Calculated properties

Formula  Space group  Functional  Remark  Result
Be2Sn2SbP3  C2  HSE  -  calculated band gap 0.98 eV
F-43m SiGe(110) on Pna21 MgSiN2(100)  -  r2SCAN+rVV10 with HSE06 band edges  -  valence offset (film less substrate) 2.75 eV; conduction offset (film less substrate) -1.83 eV
Sr2NI (0001)/CuGaSe2 (101) interface  -  r2SCAN+rVV10  -  work of separation 0.253 J/m²; shortest distance across 2.73 Å; interface dipole -0.343 eV
Y2C (0001)/Cu (111) interface, coincidence cell 4  -  r2SCAN+rVV10  -  work of separation 2.90 J/m²; shortest distance across 2.74 Å; contact potential -1.11 eV
antimonene/PtTeSe heterobilayer  -  r2SCAN+rVV10  -  binding energy 14.6 meV/Å²; spacing 3.44 Å; interface dipole -0.372 eV
NiCl2 (0001)/CuInO2 (01-12) heterojunction  -  r2SCAN+rVV10 with HSE06 band edges  -  valence offset (film less substrate) -2.12 eV; conduction offset (film less substrate) 0.429 eV
Sc6Fe2Pb  Immm, No. 71  r²SCAN  -  largest atomic moment 2.11 μB; magnetisation 0.09 T; size of the spin polarisation at Fermi level 2 %; lead of parallel spins over the best other order 12 meV per magnetic atom
NiSi/Si (111) Schottky contact, with Sn segregated at the interface  -  r2SCAN with HSE06 band edges  this method failed a lab check: a barrier's change on adding atoms  electron barrier 0.572 eV; hole barrier 0.547 eV